{"compound": "GaN (10-10) surface, otherwise clean", "system": "reaction Ga(CH3)2* → GaCH3* + CH3* (decomposition of an adsorbed fragment; the group's CH3 moves to a surface Ga atom that is three or more bonds from its site, and its Ga atom bonds to a surface N atom that is two bonds from its site) at two bonded surface atoms (Ga-H and N-Ga(CH3)2), 1.32 nm² supercell", "method": "r²SCAN+rVV10", "length of the new C-Ga bond in the product [Å]": 1.97, "length of the new Ga-N bond in the product [Å]": 1.95}